Simulation summary

manganese iron silicide (MnFe₆Si) (Cmmm) was studied in r2SCAN meta-GGA, where its magnetic moment equals 1.24 Bohr magnetons per atom.